Simulation summary

1. rhombohedral TiNbC₂ [#166]: DFT-r2SCAN magnetic moment 0.00 μB/atom